Calculations on AlB3N3Sb (R3m, No. 160) (on the lattice of AlB3N3As) with PBEsol yield a density of states N(E) averaged over approximately EF ± 0.2 eV of 0.140 states/eV per atom. With PBEsol, we obtain for intermetallic YPdCd4 (F-43m, No. 216) (on the lattice of YPdAu4) a density of states N(E) averaged over approximately EF ± 0.2 eV of 0.671 states/eV per atom, a free-carrier plasma energy averaged over all directions of 3.546 eV and a ρ0λ averaged over transport directions of 15.63 10⁻¹⁶ Ω m². With WC, we obtain for Ta3Ti2CN4 (P-6m2, No. 187) a density of states N(E) averaged over approximately EF ± 0.2 eV of 0.562 states/eV per atom, a near-EF spin polarization of 2.12 % and a maximum spin magnetic moment on a single atom of 0.042 μ_B. With r2SCAN, we obtain for gallium phosphide (P63/mmc, No. 194) a density of states N(E) averaged over approximately EF ± 0.2 eV of 0.331 states/eV per atom, an average Fermi velocity of 7.151 10⁵ m/s and an energy relative to zinc blende of 539.1 meV/atom. With r2SCAN, we obtain for intermetallic Pd2AgSn2 (P-3m1, No. 164) a density of states N(E) averaged over approximately EF ± 0.2 eV of 0.289 states/eV per atom, a free-carrier plasma energy averaged over all directions of 5.567 eV, a ħω_p,ab of 5.645 eV, a bare c-axis plasma frequency ωp,c of 5.406 eV, a ρ0λ averaged over transport directions of 15.12 10⁻¹⁶ Ω m² and a ρλ figure of merit for basal-plane transport of 14.51 10⁻¹⁶ Ω m². Calculations on V2Zn2C (R-3m) with rMS-RPBEl yield a density of states N(E) averaged over approximately EF ± 0.2 eV of 0.567 states/eV per atom. With OFR2, we obtain for intermetallic ZnInCd3 (Cm, No. 8) (on the lattice of ZnInGa3) a density of states N(E) averaged over approximately EF ± 0.2 eV of 0.397 states/eV per atom. Calculations on copper aluminum ditelluride (R-3m, No. 166) with PBEsol yield a density of states N(E) averaged over approximately EF ± 0.2 eV of 0.470 states/eV per atom, an average Fermi velocity of 5.925 10⁵ m/s, a modulus of rigidity (Hill average) of 31.57 GPa, a Young's modulus (Voigt–Reuss–Hill average) of 82.93 GPa, an elastic constant C11 of 116.2 GPa and an elastic constant C12 of 52.45 GPa. With HSE06, we obtain for intermetallic WIr3 (Pm-3m, No. 221) a density of states N(E) averaged over approximately EF ± 0.2 eV of 0.531 states/eV per atom and an average Fermi velocity of 5.446 10⁵ m/s. With rSCAN, we obtain for intermetallic Mg2TiAl (P4/mmm, No. 123) (on the lattice of Mg2TiSn) a density of states N(E) averaged over approximately EF ± 0.2 eV of 0.586 states/eV per atom and an average Fermi velocity of 3.755 10⁵ m/s. Calculations on Ti4AuC2Sb (P-6m2, No. 187) with PBEsol yield a density of states N(E) averaged over approximately EF ± 0.2 eV of 0.606 states/eV per atom, a modulus of rigidity (Hill average) of 64.45 GPa, a Young's modulus (Voigt–Reuss–Hill average) of 170.8 GPa, an elastic constant C11 of 253.1 GPa, an elastic constant C12 of 129.0 GPa and an elastic constant C13 of 102.8 GPa. With PBEsol, we obtain for Cu6Ge2S (P-62m, No. 189) a density of states N(E) averaged over approximately EF ± 0.2 eV of 0.285 states/eV per atom. With HSE03+SOC, we obtain for La2C (lanthanum carbide) (P-3m1, No. 164) a density of states N(E) averaged over approximately EF ± 0.2 eV of 0.604 states/eV per atom and an average Fermi velocity of 3.870 10⁵ m/s. Calculations on Ta2SiP3 (P-4m2, No. 115) (on the lattice of Hf2SiP3) with PBEsol yield a density of states N(E) averaged over approximately EF ± 0.2 eV of 0.307 states/eV per atom, a free-carrier plasma energy averaged over all directions of 3.441 eV, a ħω_p,ab of 3.946 eV, a bare c-axis plasma frequency ωp,c of 2.092 eV, a ρ0λ averaged over transport directions of 21.98 10⁻¹⁶ Ω m² and a ρλ figure of merit for basal-plane transport of 17.17 10⁻¹⁶ Ω m². Calculations on TaNbCu3Al3 (P4mm) (+3% biaxial strain in the (001) plane) with WC yield a density of states N(E) averaged over approximately EF ± 0.2 eV of 0.555 states/eV per atom. Calculations on Si2Te5 (C2/m, No. 12) with r2SCAN yield a density of states N(E) averaged over approximately EF ± 0.2 eV of 0.223 states/eV per atom. Calculations on LaGe2 (R-3m) with r2SCAN yield a density of states N(E) averaged over approximately EF ± 0.2 eV of 0.591 states/eV per atom, an average Fermi velocity of 4.674 10⁵ m/s, a free-carrier plasma energy averaged over all directions of 3.947 eV, a ħω_p,ab of 4.329 eV, a bare c-axis plasma frequency ωp,c of 3.045 eV and a ρ0λ averaged over transport directions of 16.15 10⁻¹⁶ Ω m². With HSE12s, we obtain for boron phosphide (P63/mmc, No. 194) (at 2 GPa) a density of states N(E) averaged over approximately EF ± 0.2 eV of 0.201 states/eV per atom and an average Fermi velocity of 12.16 10⁵ m/s. With r2SCAN, we obtain for intermetallic Ti2MoRu (P4/mmm, No. 123) a density of states N(E) averaged over approximately EF ± 0.2 eV of 0.779 states/eV per atom and an average Fermi velocity of 4.983 10⁵ m/s. Calculations on SnSTe (R-3m) with rev-vdW-DF2 yield a density of states N(E) averaged over approximately EF ± 0.2 eV of 0.327 states/eV per atom. Calculations on CrB-type VB (Cmcm) (-1.2% biaxial strain in the (100) plane) with LDA yield a density of states N(E) averaged over approximately EF ± 0.2 eV of 0.300 states/eV per atom and an average Fermi velocity of 4.006 10⁵ m/s. With LDA, we obtain for SrCuPF (P4/nmm, No. 129) (on the lattice of SrCuAsF) a density of states N(E) averaged over approximately EF ± 0.2 eV of 0.359 states/eV per atom. With r2SCAN+rVV10, we obtain for Si2Se (Cmcm, No. 63) (at 2 GPa) a density of states N(E) averaged over approximately EF ± 0.2 eV of 0.025 states/eV per atom. Calculations on intermetallic WPtHg (P4/nmm, No. 129) (on the lattice of WPtAg) with WC yield a density of states N(E) averaged over approximately EF ± 0.2 eV of 0.484 states/eV per atom. With LDA, we obtain for TaV2Si6 (C222) (on the lattice of TaNb2Si6) a density of states N(E) averaged over approximately EF ± 0.2 eV of 0.516 states/eV per atom. Calculations on B19 MoRh with AM05 yield a density of states N(E) averaged over approximately EF ± 0.2 eV of 0.765 states/eV per atom and an average Fermi velocity of 5.193 10⁵ m/s. Calculations on CaRh3Ga2 (P6/mmm) with HSE06 (remark: doubtful) yield a density of states N(E) averaged over approximately EF ± 0.2 eV of 0.339 states/eV per atom. With HSE06, we obtain for InGa2BSb4 (R3m, No. 160) a density of states N(E) averaged over approximately EF ± 0.2 eV of 0.037 states/eV per atom. With PBEsol+SOC, we obtain for La2Ru4ZnGe3 (lanthanum ruthenium zinc germanide) (P-4m2, No. 115) a density of states N(E) averaged over approximately EF ± 0.2 eV of 0.485 states/eV per atom. With HSE06, we obtain for V4W (R-3m) a density of states N(E) averaged over approximately EF ± 0.2 eV of 1.065 states/eV per atom. Calculations on L10 VIr (P4/mmm) (+5.4% shear strain between [110] and [001]) with HSE06 yield a density of states N(E) averaged over approximately EF ± 0.2 eV of 0.767 states/eV per atom, an average Fermi velocity of 5.846 10⁵ m/s, an E_strain of 20.49 meV/atom and a stress in shear of 9.088 GPa. With HSE06, we obtain for Al4SnSb (P4/mmm) a density of states N(E) averaged over approximately EF ± 0.2 eV of 0.383 states/eV per atom.